crystal; space group; method; result
Y2Cu3Si; Fmmm; DFT-r2SCAN; "ε″ (interband, 0.5 eV) 71; ε″ (interband, 0.75 eV) 57; ε″ (interband, 1 eV) 39; ε″ (interband, 1.25 eV) 32; ε″ (interband, 1.5 eV) 22; ε″ (interband, 2 eV) 11"
Fe15Rh; Pm-3m; DFT-r2SCAN; "ε″ (interband, 3 eV) 15; ε″ (interband, 5 eV) 6.5"